DFT results

compound; space group; system; functional; vacancy-induced Δμ_tot [Bohr magnetons]
Cd3Hg2S4Se; Cm, #8; neutral Cd-site vacancy; r2SCAN+rVV10; 0.00
In3AsSe3; R3m; neutral Se vacancy; r2SCAN+rVV10; 0.00
InSb2Te4; R-3m; neutral In vacancy; r2SCAN+rVV10; 0.00
CaO4Sr; C2/m, #12; neutral Sr-site vacancy; r²SCAN; 2